Q: What does DFT-LDA give for a (110) SrTiO3/BaZrO3 perovskite SL (alternating 1 and 1 cation planes, zero stress) (remark: not checked against measurements)?
A: The E − 0.5 E(perovskite SrTiO3) − 0.5 E(perovskite BaZrO3) is 158.8 meV per formula unit.